First-principles data

1. Sn at the (114)[1-10] Σ9 STGB of fcc Ir, Ir-site substitution, solute areal density 0.8 nm⁻²: PBEsol + Landauer transport (remark: the same calculation in r2SCAN missed its lab check on pure metals' clean boundaries; a lower structure may exist; may not be converged) RA_doped − RA_clean -0.014 fΩ m², resistance–area product (RA) 0.529 fΩ m², R̄ 52.1 %, area-normalized Landauer conductance 0.9863 ×10¹⁵ S/m²
2. MgO in Fm-3m, B on Mg's site next to Li on Mg's site, in its lowest form at each charge: DD-r2SCAN (remark: the supercell may bias an open shell's anisotropy; not checked against measurements) lower bound over defect orientations of the formation energy change per unit tensile biaxial strain in the (001) plane, charge -1, Fermi level at VBM -26 meV/%, upper bound over defect orientations of the formation energy change per unit tensile biaxial strain in the (001) plane, charge -1, Fermi level at VBM 7 meV/%, dE_f/dε for uniaxial stress ∥ [110] (ε > 0 in tension, q = -1, EF = E_VBM, min. over orientations) -47 meV/%, upper limit over orientations of the formation energy vs. tensile strain slope, uniaxial stress along [110], charge -1, Fermi energy at the valence band edge 45 meV/%
3. cubic SrTiO3 (Pm-3m) doped with H on 1.23% of the O sites (6.2×10²⁰ cm⁻³), periodically repeated neutral dopants, lattice constants fixed at the undoped r2SCAN values, no SOC: TASK on r2SCAN geometries (remark: not checked against measurements) Fermi energy measured from the bottom of the conduction band for rigid filling of the undoped host bands with as many electrons 0.102 eV, Fermi-level density of states N(EF) for the same number of electrons in rigid host bands 1e+22 per eV per cm³
4. Si(100)-(2×1), with one F on each dimer atom, one impact of a neutral 25 eV Xe atom, incident along the normal, on a line that passes 1.31 Å from Si 2.5 Å below the top and 0.63 Å from Si 3.9 Å below the top, slab at 0 K, depths below the host's highest atom, negative above it: r2SCAN molecular dynamics (remark: one trajectory, not a mean) slab kinetic energy at 1.3 fs 0.00 eV, slab kinetic energy at 11.6 fs 0.00 eV, slab kinetic energy at 22.3 fs 0.01 eV, slab kinetic energy at 33.2 fs 0.20 eV, slab kinetic energy at 44.5 fs 1.11 eV, slab kinetic energy at 55.9 fs 1.95 eV
5. amorphous InGaZnO4, O atom (neighbours Zn at 2.02 Å (which has 4 O), In at 2.15 Å (4 O), In at 2.27 Å (6 O), In at 2.32 Å (3 O); 4.35 Å from the defect) at an O vacancy holding one H (charge 0; as H on metal; the missing O was bonded to 3 In and 1 Zn; nearest metals Zn at 1.8 Å, In at 2.2 Å, In at 2.4 Å, In at 2.4 Å and Ga at 3.7 Å): r2SCAN (remark: a learned potential made the glass; it may ionize in a larger cell; this form is never the stable one in HSE06) spin-up minus spin-down s-electron count in the atomic PAW sphere 0.009 electrons, p spin population ρp inside the atom's PAW sphere 0.042 electrons
6. B substitution for Si at the (114)[1-10] symmetric tilt GB in C11b-type WSi2, solute on the Si site 2.6 Å away from the interface plane, boundary area of 0.82 nm² per solute atom: r2SCAN (remark: not checked against measurements) E_seg relative to a substitutional site in bulk WSi2 (negative if bound) -0.20 eV
7. amorphous In-Ga-Zn oxide (In:Ga:Zn = 1:2:1), O atom (bonded to 1 In and 2 Ga; 3.09 Å from the defect) at an O vacancy (charge +2; the missing O was bonded to 2 In, 1 Ga and 1 Zn; nearest metals Ga at 2.1 Å, In at 2.3 Å, Zn at 2.6 Å, In at 3.1 Å and Zn at 3.3 Å): r2SCAN (remark: such values missed their lab check; a learned potential made the glass) ¹⁷O C_Q 4.47 MHz, asymmetry parameter of the nuclear quadrupole interaction 0.08
8. the reaction NH3* → NH2* + H* on Mo(321) precovered with 1.2 C6H6 per nm², 1.67 nm² cell: harmonic transition-state theory on optB88-vdW//rev-vdW-DF2 (remark: the same calculation in rev-vdW-DF2 missed its lab check on clean surfaces' barriers) log10 of the forward rate constant in s⁻¹ at 200 °C 6.8, log10 of the forward rate constant in s⁻¹ at 300 °C 7.7, log10 of the forward rate constant in s⁻¹ at 400 °C 8.4, 300 °C reverse rate constant per site at unit coverages, log10(k/s⁻¹) -4.9
9. amorphous indium gallium zinc oxide with an atomic ratio of In:Ga:Zn = 10:1:1, O atom (bonded to 3 In at 2.07 to 2.14 Å), non-defective cell, melt-quench realization 7: r2SCAN with semicore states (remark: such values missed their lab check; a learned potential made the glass) ¹⁷O C_Q 4.55 MHz
10. NbSi2 in P6222, Os migration by the vacancy mechanism, on Nb's site, paired with a vacancy of Nb: RPBE on r2SCAN geometries (remark: not checked against measurements) vacancy–solute binding energy, positive for attraction 0.41 eV
11. A-type lanthanum oxide, lanthanum-site iron (Fe_La), charge +1, spin 3, about Cs symmetry, nucleus: La with 7 O at 2.32 to 2.73 Å, 3.38 Å from the atom with the most spin, mean of 2 alike: HSE06 site spin magnetisation (Voronoi-cell integration) 0.000 electrons, p contribution to the site's PAW-sphere spin magnetisation 0.001 electrons, integrated d spin density inside the atomic PAW sphere -0.002 electrons
12. anatase TiO2(101) fluorinated to 5.2 terminal plus 5.2 bridging F per nm², etch step *TiF + *O + HF(g) + HF(g) → *TiF-F + *O-H + HF(g), where F is shared with Ti (HF splitting its H-F bond over TiF and O, with a second HF as the proton's relay), at a site with one Ti that starts bonded to O at 1.86, O at 1.93, O at 1.93, O at 1.96, O at 2.00 and F at 1.98 Å, 1.16 nm² cell: r2SCAN+rVV10 (remark: not checked against measurements) activation energy Ea with respect to the adsorbed reactant state 0.89 eV, barrier height relative to the separated reactants 0.16 eV, reverse barrier from the adsorbed products 0.19 eV, overall Ea (max. rise from any state to a later one, incl. desorption) 1.12 eV